At the DD-PBE0 on HSE06 geometries level, a C-on-O substitution adjacent to a C-on-O substitution (C_O–C_O) in monoclinic ZrO2 (charge -1, spin 1/2, on the O site with 4 Zr at a mean 2.21 Å and the O site with 3 Zr at a mean 2.09 Å, about C1 symmetry, nucleus: Zr with 5 O at 2.04 to 2.51 Å and 2 C at 2.14 to 2.18 Å, 2.18 Å from the atom with the most spin) (remark: hardly checked against measurements for such a metal; this charge is never the stable one; the orbital term is left out, and may be large; the isotropic part lacks core polarization) shows an anisotropic component (A∥ − A_iso)/2 of the ⁹¹Zr hyperfine tensor of 0.72 MHz.